DFT results

With r2SCAN meta-GGA, we obtain for an In atom (neighbours O at 2.08, 2.10, 2.21, 2.23, 2.29 and 2.63 Å; nearest metal Zn at 2.89 Å) in low-density a-InGaZnO4 (ρ = 5.24 g/cm³) (defect-free, quenched sample 1) (remark: not checked against measurements; a learned potential made the glass) an initial-state In 1s binding-energy shift (relative to its element's mean in the defect-free film) of 0.50 eV.